DFT results

[Ce(H3SiO4)2(OH)(H2O)4]⁰(aq), distorted capped trigonal prismatic, doublet, ligand bound by 2 O, protonated at O ×6; ligand, in any protonation state: silicate by ωB97M-V/SMD//B3LYP-D4 with no outer waters -> intrinsic atomic orbital charge on Ce 1.37 e, mean intrinsic atomic orbital charge per H3SiO4 ligand -0.67 e, intrinsic atomic orbital charge on the hydroxide ligand -0.51 e, mean intrinsic atomic orbital charge per water ligand 0.12 e, intrinsic atomic orbital charge on the most positive H 0.425 e, spin population on Ce 1.01
monoclinic zirconium dioxide, N_O–Ta_Zr, charge -1, spin 1/2, on the O site with 4 Zr at a mean 2.21 Å, about C1 symmetry, nucleus: Zr with 7 O at 2.05 to 2.29 Å, 3.48 Å from the atom with the most spin by PBEsol on HSE06 geometries -> net spin on the atom (in its Voronoi cell) 0.014 electrons
reaction [In(OH)3–NH2]⁻(aq) + HF(aq) (In–N cleavage, cluster model of InN in alkali), 3 additional explicit water molecules, 1 M etchant, pathway in which the metal first binds the incoming group by LC-ωPBE-D3(BJ)/SMD//B3LYP-D4 (remark: this method missed its lab check; includes the metal's uptake of water; the metal may hold too few waters) -> Gibbs energy of the product complex relative to the separated reactants (25 °C) -73.9 kJ/mol
reaction [Bi(C6H5N3)(H2O)7]³⁺ ⇌ [Bi(C6H5N3)(OH)(H2O)6]²⁺ + H⁺ in aqueous solution, ligand, in any protonation state: benzotriazole by PBE0-D3(BJ)/SMD//B3LYP-D4 with 12 explicit outer waters (remark: the same calculation in ωB97M-V/SMD missed its lab check; the method's mean absolute error on like measurements is 2.2 log units) -> pKa at 25 °C 0.0
S-doped AlN (P63mc, 1.39% of N sites substituted, 6.7×10²⁰ cm⁻³), periodic array of neutral dopants, at the undoped r2SCAN lattice, site symmetry m by r²SCAN (remark: not checked against measurements) -> mean linear lattice strain if the cell were freed 0.324 %, lattice strain along c if the cell were freed 0.445 %, lattice strain perpendicular to c if the cell were freed 0.264 %, linear lattice strain per dopant density 4.86 Å³, computed change in the band gap from the dopants' lattice strain alone -0.079 eV
amorphous phase of In-Ga-Zn-O with 1:1:2 cation stoichiometry, O atom (bonded to 1 In, 1 Ga and 2 Zn; 3.94 Å from the defect) at an O vacancy holding one H (charge +1; as H on metal; the missing O was bonded to 1 In and 2 Zn; nearest metals Zn at 1.9 Å, Zn at 1.9 Å, In at 2.8 Å, Ga at 3.2 Å and Ga at 3.4 Å) by r²SCAN (remark: such values missed their lab check; a learned potential made the glass) -> quadrupole coupling C_Q of ¹⁷O -3.01 MHz, field-gradient asymmetry η 0.75
amorphous phase of In-Ga-Zn-O with 2:3:1 cation stoichiometry, O atom (bonded to 1 In, 1 Ga and 2 Zn; 2.93 Å from the defect) at an O vacancy with one H 2.5 Å away (charge -1; as H on metal; the missing O was bonded to 2 Ga and 1 Zn; the metals nearest to the vacant site are Ga at 1.4 Å, Zn at 1.6 Å, Ga at 2.9 Å, Ga at 3.4 Å and Zn at 3.4 Å) by HSE06 on r2SCAN geometries (remark: such values missed their lab check; a learned potential made the glass; metals trap two of the electrons, and in HSE06 such forms are almost never as stable as charge +1) -> quadrupole coupling C_Q of ¹⁷O 2.00 MHz
the reaction AlCpCl* → Al(Cp)* + Cl* on Al/Rh-terminated RhAl(110) by harmonic transition-state theory on rev-vdW-DF2 (remark: this method missed its lab check on barriers; an adsorbate's ring lies on the surface, and has nearly left its metal) -> log10 of the forward rate constant in s⁻¹ (200 °C) 6.8, log10 of the forward rate constant in s⁻¹ (300 °C) 8.1, log10 of the forward rate constant in s⁻¹ (400 °C) 9.0